Simulation summary

At the SevenNet-0 (machine-learned potential) level, MnIrCoGe [F-43m, no. 216] (at 12 GPa) (remark: without LO-TO splitting) shows a highest-frequency Γ mode without LO–TO splitting of 230 1/cm.
At the r²SCAN+D3(BJ) level, KNbSe3 [R-3, no. 148] (remark: without LO-TO splitting) shows a highest-frequency Γ mode without LO–TO splitting of 272 1/cm.
At the HSE06+D3(BJ) level, AgBrCl [P21/m] (remark: without LO-TO splitting) shows a highest-frequency Γ mode without LO–TO splitting of 245 1/cm.
According to HISS, RbLiZnF6 [P312, no. 149] (on the lattice of RbLiHgF6) (remark: doubtful: the run may have ended in a false, metastable or unconverged electronic or spin state; without LO-TO splitting) has a highest-frequency Γ mode without LO–TO splitting of 774 1/cm.
At the DFT (PBEsol) level, dicobalt boride (Co2B) [I4/mcm, no. 140] (at 8 GPa) (remark: without LO-TO splitting) shows a highest-frequency Γ mode without LO–TO splitting of 552 1/cm.
According to DFT-LDA, Ca2MgNBi [P4/mmm, no. 123] (remark: without LO-TO splitting) has a highest-frequency Γ mode without LO–TO splitting of 439 1/cm.
According to r2SCAN meta-GGA, BaNb2O6 [C2/m] (remark: without LO-TO splitting) has a highest-frequency Γ mode without LO–TO splitting of 850 1/cm.
According to DFT-LDA, RuCu2Ag [F-43m, no. 216] (remark: without LO-TO splitting) has a highest-frequency Γ mode without LO–TO splitting of 225 1/cm.
According to PET-MAD-S 1.6 (machine-learned potential), InGa2P2As [I-4m2] (at 2 GPa) (remark: without LO-TO splitting) has a highest-frequency Γ mode without LO–TO splitting of 355 1/cm.
According to DFT (PBEsol), Ga5Al3N7P [P3m1] (remark: without LO-TO splitting) has a highest-frequency Γ mode without LO–TO splitting of 775 1/cm.
At the HSE06 hybrid DFT level, KLuO2 [R-3m, no. 166] (remark: without LO-TO splitting) shows a highest-frequency Γ mode without LO–TO splitting of 501 1/cm.
According to r2SCAN meta-GGA, BaZnGa [P4/nmm] (remark: without LO-TO splitting) has a highest-frequency Γ mode without LO–TO splitting of 161 1/cm.
According to r2SCAN meta-GGA, BaCo2SbAs [I4mm, no. 107] (remark: doubtful: the cells may be in different spin or electronic states, so their differences needn't come from the stated change; without LO-TO splitting) has a highest-frequency Γ mode without LO–TO splitting of 285 1/cm.
According to r2SCAN meta-GGA, NbRuPtAl [I-4m2, no. 119] (remark: without LO-TO splitting) has a highest-frequency Γ mode without LO–TO splitting of 320 1/cm.
According to DFT (PBEsol), ordered MgS0.5Te0.5 [P3m1, no. 156] (remark: without LO-TO splitting) has a highest-frequency Γ mode without LO–TO splitting of 344 1/cm.
According to MACE-MPA-0 (machine-learned potential), ordered In0.8Al0.2As [I-4, no. 82] (remark: without LO-TO splitting) has a highest-frequency Γ mode without LO–TO splitting of 326 1/cm.
At the PET-OMat-S (machine-learned potential) level, Hg2ZnSeTe2 [Cm, no. 8] (remark: without LO-TO splitting) shows a highest-frequency Γ mode without LO–TO splitting of 191 1/cm.
According to r2SCAN meta-GGA, ordered CsMg0.5Cd0.5Br3 [Fm-3m, no. 225] (remark: without LO-TO splitting) has a highest-frequency Γ mode without LO–TO splitting of 206 1/cm.
At the r2SCAN meta-GGA level, Ga2NAs [R3m, no. 160] (remark: without LO-TO splitting) shows a highest-frequency Γ mode without LO–TO splitting of 568 1/cm.
At the CHGNet 0.3.0 (machine-learned potential) level, Mo4W5 [P-3m1, no. 164] (+4.5% shear strain between [1-100] and [0001]) (remark: without LO-TO splitting) shows a highest-frequency Γ mode without LO–TO splitting of 142 1/cm.
At the DFT (PBEsol) level, Hf2ZnC [P63/mmc, no. 194] (remark: without LO-TO splitting) shows a highest-frequency Γ mode without LO–TO splitting of 594 1/cm.
According to rVV10, Sn2In2STe4 [P-3m1, no. 164] (remark: without LO-TO splitting) has a highest-frequency Γ mode without LO–TO splitting of 172 1/cm.
At the MACE-MPA-0 (machine-learned potential) level, ZrGe2O6 [Cm] (remark: doubtful; without LO-TO splitting) shows a highest-frequency Γ mode without LO–TO splitting of 766 1/cm.
At the DFT (PBEsol) level, B2 MnPd [Pm-3m] (-2.4% biaxial strain in the (001) plane) (remark: not the ground state; without LO-TO splitting) shows a highest-frequency Γ mode without LO–TO splitting of 217 1/cm.
At the DFT (PBEsol) level, AuCuIn2O4 [P-6m2, no. 187] (remark: without LO-TO splitting) shows a highest-frequency Γ mode without LO–TO splitting of 690 1/cm.
According to DFT (PBEsol), Hf2WCu [P4/mmm, no. 123] (remark: without LO-TO splitting) has a highest-frequency Γ mode without LO–TO splitting of 167 1/cm.
At the HSE06 hybrid DFT level, Ni3Si [Pm-3m] (remark: without LO-TO splitting) shows a highest-frequency Γ mode without LO–TO splitting of 333 1/cm.
According to DFT (PBEsol), Ca3CdO4 [Pmmm, no. 47] (remark: without LO-TO splitting) has a highest-frequency Γ mode without LO–TO splitting of 454 1/cm.
According to r2SCAN meta-GGA, ordered Mg0.5Zn0.5S0.25Te0.75 [Pmm2, no. 25] (+1% uniaxial strain along [100]) (remark: without LO-TO splitting) has a highest-frequency Γ mode without LO–TO splitting of 339 1/cm.
At the DFT (PBEsol) level, SrMgS2O8 [P-3m1, no. 164] (remark: without LO-TO splitting) shows a highest-frequency Γ mode without LO–TO splitting of 1160 1/cm.
According to r2SCAN meta-GGA, BeCdZn2Se4 [R3m] (remark: without LO-TO splitting) has a highest-frequency Γ mode without LO–TO splitting of 527 1/cm.
At the PET-MAD-S 1.6+D3(BJ) (machine-learned potential) level, YHBr2 [P63/mmc, no. 194] (-2.4% biaxial strain in the (0001) plane) (remark: without LO-TO splitting) shows a highest-frequency Γ mode without LO–TO splitting of 1283 1/cm.